Calculated properties

clean m-HfO$_2$($\bar{1}$11), surface O atom (bonded to 2 Hf, and to Ta of the adsorbate; 0.1 Å above the adsorbate-free surface's top heavy atom) beside intact adsorbed Ta(NMe2)5, surface coverage 0.76 nm⁻² / HSE06 ΔSCF on r²SCAN+rVV10 geometries (remark: its lab check passed, but had no case like this; partly dissociated, with a bond stretched by over 18%) / O 1s binding energy (referenced to the vacuum level of the adsorbate-free surface, calibrated to one measured line) 535.22 eV / O 1s BE shift from the substrate signal -0.26 eV
α-cristobalite SiO2(101) with 4.9 single silanols per nm², surface O atom (bonded to H and Si, and to Al of the adsorbate; level with the adsorbate-free surface's top heavy atom) beside the adsorbed product of the step O-AlMe(OiPr)* → O-AlHMe* + Me2C=O (earlier: AlMe2(OiPr) monomer binds at O-H and loses Me as CH4), coverage 0.61 per nm² / HSE06 ΔSCF on r²SCAN+rVV10 geometries (remark: its lab check passed, but had no case like this; the product may have lower forms) / O 1s binding energy (referenced to the vacuum level of the adsorbate-free surface, calibrated to one measured line) 540.01 eV / O 1s BE shift from the substrate signal 2.06 eV
hydroxylated α-Al2O3(0001), with 15.3 bridging OH per nm², O atom (in C4H10AlO4; bonded to C and Al; accepting 2 H bonds from O) of the adsorbed product of the step O-AlMe(OiPr)* + O3 → O-AlMe(OCMe2-OOOH)* (earlier: AlMe2(OiPr) monomer binds at O-H and loses Me as CH4), coverage 0.73 per nm² / HSE06 ΔSCF on r²SCAN+rVV10 geometries (remark: its lab check passed, but had no case like this; the product may have lower forms) / O 1s binding energy (referenced to the vacuum level of the adsorbate-free surface, calibrated to one measured line) 535.22 eV / O 1s BE shift from the substrate signal 1.07 eV